Simulation summary

Calculations on Ga3Al2N4P (Cm, no. 8) with r²SCAN yield a shortest bond length from P to its first coordination sphere of 2.237 Å and a maximum first-shell bond length around phosphorus of 2.275 Å.